Simulation summary

| crystal | space group | system | method | remark | result |
|---|---|---|---|---|---|
| HfSi2 | Cmcm | free-standing 0.58 nm diameter [001] nanowire, 6 atoms per repeat, as Hf2Si4 | PBEsol + non-self-consistent spin-orbit coupling on rescaled r²SCAN geometries | - | density of states at the Fermi level 0.779 states/(eV atom) |
| titanium disilicide | Cmcm, no. 63 | freestanding (001) thin film (t = 1.78 nm), thickness of 10 atomic planes | RPBE on rescaled r²SCAN geometries | - | density of states at the Fermi level 0.238 states/(eV atom) |
| diplatinum silicide | I4/mmm, no. 139 | freestanding (001) thin film (t = 3.08 nm), 21 atomic planes, top and bottom surfaces terminated by silicon | PBEsol + non-self-consistent spin-orbit coupling on rescaled r²SCAN geometries | - | density of states at the Fermi level 0.233 states/(eV atom) |
| Mo | Im-3m | randomly placed W atoms on Mo sites, 6.0 per 100 lattice sites | LDA on PBEsol geometries | - | density of states at the Fermi level 0.55 states/(eV atom) |
| nickel monosilicide | Pnma, no. 62 | randomly distributed Ag_Ni substitutional defects, Ni-site fraction 12%, overall site fraction 6.2/100 | r²SCAN on PBEsol geometries | - | density of states at the Fermi level 0.30 states/(eV atom) |
| ScAl | Pm-3m | antisite disorder, long-range order parameter 0.75, where 1 is ordered and 0 random, begun with parallel moments | r²SCAN on PBEsol geometries | this functional tends to overestimate metals' moments; relaxed without spin | density of states at the Fermi level 0.63 states/(eV atom); energy above the perfect crystal 0.095 eV/atom |
| zirconium trialuminide | I4/mmm, no. 139 | isolated [100] nanowire with a diameter of 0.81 nm, made, D0₂₃ structure, 12 atoms per repeat unit, composition Al$_9$Zr$_3$ | RPBE on rescaled r²SCAN geometries | functionals differ widely on its moments; its moments gain little, and may vanish with more k-points | density of states at the Fermi level 0.858 states/(eV atom) |
| Al3Sc | Pm-3m | randomly placed Nb atoms on Sc sites, 12.0 per 100 lattice sites, or 48% of the Sc sites | PBEsol | - | density of states at the Fermi level 0.45 states/(eV atom) |
| TiAl | P4/mmm | free-standing 1.16 nm thick (111) film, indices of the four-atom cell, 5 atomic layers | PBEsol on rescaled r²SCAN geometries | - | density of states at the Fermi level 1.06 states/(eV atom) |
| Pd$_2$Al$_3$ | P$\bar{3}$m1, no. 164 | freestanding (0001) thin film (t = 1.03 nm), 10 atomic layers thick, Al surface and Pd subsurface layers on each side, 1.02 Å apart before relaxation | r2SCAN | - | density of states at the Fermi level 0.182 states/(eV atom) |
| tantalum carbide | Fm$\bar{3}$m, no. 225 | freestanding (100) thin film (t = 1.79 nm), thickness of 8 atomic planes | r2SCAN | - | density of states at the Fermi level 0.325 states/(eV atom) |
| Ru$_2$Al$_3$ | I4/mmm, no. 139 | isolated [110] nanowire with a diameter of 0.77 nm, made, 15 atoms per unit cell, composition Al$_9$Ru$_6$ | r2SCAN | - | density of states at the Fermi level 0.282 states/(eV atom) |
| purple plague | Fm$\bar{3}$m, no. 225 | isolated [110] nanowire with a diameter of 1.49 nm, made, 41 atoms per unit cell, composition Al$_{27}$Au$_{14}$ | r2SCAN | partly reconstructed from the ideal cut | density of states at the Fermi level 0.351 states/(eV atom) |
| ruthenium aluminide | Pm$\bar{3}$m, no. 221 | chemical (antisite) disorder, chemical long-range order 0.75 (1 ordered, 0 random), spin-polarized from a ferromagnetic start | LDA on PBEsol geometries | - | density of states at the Fermi level 0.56 states/(eV atom); energy above the perfect crystal 0.132 eV/atom |
| amorphous-phase Ru$_{54}$Si$_{36}$N$_{10}$ | - | quenched from the melt | LDA on PBEsol geometries | a learned potential made the glass | density of states at the Fermi level 0.61 states/(eV atom) |
| tungsten | Im$\bar{3}$m, no. 229 | randomly distributed Zr_W substitutional defects, defect-to-lattice-site ratio 3.0:100 | r²SCAN on PBEsol geometries | - | density of states at the Fermi level 0.39 states/(eV atom) |
| cobalt disilicide | Fm$\bar{3}$m, no. 225 | randomly distributed Sn_Si substitutional defects, Si-site fraction 18%, overall site fraction 12.1/100 | PBEsol | - | density of states at the Fermi level 0.36 states/(eV atom) |
| NiAl | Pm-3m | randomly placed Rh atoms on Ni sites, 2.8 per 100 lattice sites, or 6% of the Ni sites | r²SCAN on PBEsol geometries | - | density of states at the Fermi level 0.41 states/(eV atom) |
| dinickel silicide | Pnma, no. 62 | isolated [001] nanowire with a diameter of 0.76 nm, made, 30 atoms per unit cell, composition Ni$_{20}$Si$_{10}$ | RPBE on rescaled r²SCAN geometries | - | density of states at the Fermi level 0.720 states/(eV atom) |
| Ru$_2$Si | Pnma, no. 62 | isolated [010] nanowire with a diameter of 0.61 nm, made, 9 atoms per unit cell, composition Ru$_6$Si$_3$ | PBEsol on rescaled r²SCAN geometries | - | density of states at the Fermi level 1.07 states/(eV atom) |
| Al2La | Fd-3m | antisite disorder, long-range order parameter 0.76, where 1 is ordered and 0 random | r²SCAN on PBEsol geometries | from only two cells; the lattice partly rebuilt itself on relaxing | density of states at the Fermi level 0.55 states/(eV atom); energy above the perfect crystal 0.159 eV/atom |
| iridium | Fm$\bar{3}$m, no. 225 | randomly distributed Ta_Ir substitutional defects, defect-to-lattice-site ratio 12.0:100 | r²SCAN on PBEsol geometries | - | density of states at the Fermi level 0.76 states/(eV atom) |
| Ni$_2$Al$_3$ | P$\bar{3}$m1, no. 164 | freestanding (11$\bar{2}$0) thin film (t = 0.2 nm), thickness of 1 atomic plane | RPBE on rescaled r²SCAN geometries | - | density of states at the Fermi level 0.862 states/(eV atom) |
| Cu | Fm-3m | randomly placed Zr atoms on Cu sites, 2.9 per 100 lattice sites | LDA on PBEsol geometries | - | density of states at the Fermi level 0.33 states/(eV atom) |